rev-vdW-DF2 gives the splitting of adsorbed SiBr₃Cl into adsorbed SiBr₃ and one chlorine adatom on the silicon-terminated (210) face of TiSi (axis lengths b < c < a) (remark: not checked against measurements) a ΔrE for separately adsorbed species of -1.92 eV.
rev-vdW-DF2//r²SCAN+rVV10 gives the reaction butanal → C4H7O* + H* (by C-H scission) on bare Mo(110) (1.12 nm² cell) (remark: not checked against measurements) an E(adsorbed products) − E(separated reactants) of -2.55 eV.
HSE06-D3(BJ)//r²SCAN+rVV10 predicts that the reaction [CH3O3S]* + MoCl5 → Cl* + [CH3O3S]MoCl4 at a full inhibitor layer of methanesulfonic acid (bound by MeSO3H + OH* → CH3SO3* + H2O; 3.4 per nm²) on amorphous SiO₂ with 4.1 OH/nm² (simulation cell cross-section 1.45 nm²) (remark: not checked against measurements; one patch of a glass that a learned potential made; the slab has a lower form) has an E(adsorbed products) − E(separated reactants) of -0.49 eV and an E(separated products) − E(separated reactants) of 0.44 eV.
rev-vdW-DF2 predicts that the dissociation of adsorbed AlCl₄ into adsorbed AlCl₃ and Cl on the Al/Ir-terminated IrAl(110) surface (remark: this method puts whole depositions too far uphill) has a ΔrE for separately adsorbed species of -0.56 eV.
optB88-vdW//rev-vdW-DF2 predicts that decomposition of chemisorbed NO into nitrogen and oxygen adatoms on Ir(111) pre-covered with 9.7 oxygen atoms per nm² (cell cross-section 1.03 nm^2) (remark: not checked against measurements; the layer rearranges into a higher form than its reference, and a lower one may exist; the search may have missed a lower arrangement of the layer) has a ΔrE for separately adsorbed species of 0.99 eV.
r²SCAN+rVV10//rev-vdW-DF2 predicts that the dissociation of adsorbed SiBrCH₃ into adsorbed CH₃ and SiBr on the Si-terminated TaSi₂(101̄2) surface (remark: not checked against measurements) has a ΔrE for separately adsorbed species of -0.44 eV.
rev-vdW-DF2 predicts that cleavage of CH₂NH* into CH₂* and NH* on γ-TiAl(110) terminated by Al (remark: not checked against measurements) has a ΔrE for separately adsorbed species of -1.36 eV.
r²SCAN+rVV10 predicts that the reaction MoOCl4 → MoOCl3* + Cl* at a full inhibitor layer of bis(dimethylamino)dimethylsilane (bound by SiMe2(NMe2)2 → SiC4H12N* + C2H6N*; 1.3 per nm²) on bare (110) face of tungsten (simulation cell cross-section 1.48 nm²) (remark: not checked against measurements; other bonds change too) has an E(adsorbed products) − E(separated reactants) of -5.40 eV.